Calculations on K4CrPtF12 (space group R-3m) (+1.5% biaxial strain in the (0001) plane, other dimensions held) with PBE yield a highest spin moment of any atom of 1.606 μB, a total energy per atom referenced to zero strain of 0.852 meV per atom and an average in-plane stress (σ_xx + σ_yy)/2 (tensile > 0) of 0.512 GPa.